Calculated properties

| crystal | space group | system | functional | remark | result |
|---|---|---|---|---|---|
| rhombohedral YSm5N4 | #166 | - | r²SCAN | 4f moments left out; the magnetic order is undecided | net magnetic moment 0.00 μB per atom |
| Se2S | P2/c | - | HSE | - | calculated band gap 1.97 eV |
| rhombohedral AlSi2P | #160 | - | HSE | - | volume 20.5 Å³ per atom |
| orthorhombic ordered Hf0.75Zr0.25B | #25 | - | r²SCAN | - | density 10.64 g/cm³; energy above competing phases 44 meV/atom; cohesive energy 6.98 eV/atom; states at Fermi level 0.48 per eV per atom |
| trigonal TeSe | #154 | - | DD-r2SCANH with spin-orbit coupling | - | excess of the least direct gap over the band gap by DD-r2SCANH 0.03 eV |
| Pt2HfO6 | P-31m | - | r2SCAN, Reuss's bound at 300 K | - | Reuss bulk modulus at 300 K by r2SCAN 213.2 GPa |
| TmS | Fm-3m | - | r²SCAN | - | volume 19.8 Å³ per atom |
| trigonal BeB23As23Te | #156 | - | r2SCAN+rVV10 | - | bulk modulus 137 GPa |
| trigonal Cu7S3Cl4 | #156 | - | r²SCAN | - | least plasma energy over polarisations 0.27 eV; ratio of the second-greatest to the greatest of the three principal plasma energies 1; share of sunlight that a flat surface absorbs 63 %; transmittance of daylight through a film 200 nm thick 17 %; plasmonic quality −ε1/ε2 at 555 nm 0.00; reflectance at 555 nm 5 % |
| tetragonal NbSiTe | #129 | - | r2SCAN+rVV10 | - | density 6.55 g/cm³; energy above competing phases 28 meV/atom; cohesive energy 5.26 eV/atom; states at Fermi level 0.43 per eV per atom |
| CaAg2SiSe4 | I222 | - | r²SCAN | - | net magnetic moment 0.00 μB per atom |
| monoclinic Ni3Co2Ti4ScLi3Ge5 | #5 | temperature: 600, bands: hse06, doping: 21 | Boltzmann transport at a constant relaxation time (r2SCAN's bands fitted to HSE06's, with spin-orbit coupling) | - | Seebeck coefficient with 10²¹ holes per cm³ at 600 K from the bands alone 190 μV/K; conductivity mass with 10²¹ holes per cm³ at 600 K 1.93 mₑ; complexity factor with 10²¹ holes per cm³ at 600 K 3.5; peak power factor with holes at 600 K for 10 fs 53.0 μW/(cm K²); peak power factor with holes at 600 K for 10 fs along the best axis 58.0 μW/(cm K²); ratio of the best axis's peak power factor with holes at 600 K to the worst axis's at that doping 1.2 |
| ZnFeO2 | P-4m2 | temperature: 300 | r2SCAN+U | without scattering by spins | lattice thermal conductivity in its best direction at 300 K by the Boltzmann equation in r2SCAN+U 10.58 W/(m K); mean lattice thermal conductivity with one isotope of each element at 300 K by the Boltzmann equation in r2SCAN+U 9.52 W/(m K); lattice thermal conductivity along a at 300 K by the Boltzmann equation in r2SCAN+U 10.58 W/(m K); lattice thermal conductivity along b at 300 K by the Boltzmann equation in r2SCAN+U 10.58 W/(m K); lattice thermal conductivity along c at 300 K by the Boltzmann equation in r2SCAN+U 7.01 W/(m K) |
| Y5Th3B20 | P1 | - | r2SCAN, quasi-harmonic to first order | - | mean linear thermal expansion at 300 K by r2SCAN 5.8 10⁻⁶/K; mean linear thermal expansion from 300 to 1000 K by r2SCAN 7.6 10⁻⁶/K; mean Grüneisen parameter at 300 K by r2SCAN 1.10; thermal pressure coefficient at 300 K by r2SCAN 2.33 MPa/K |
| rhombohedral Al5Pd2AgO10H2 | #166 | - | r²SCAN | - | volume 9.4 Å³ per atom |
| monoclinic AsS2 | #4 | - | HSE | - | calculated least direct gap 2.06 eV; calculated band gap with spin-orbit coupling 2.05 eV |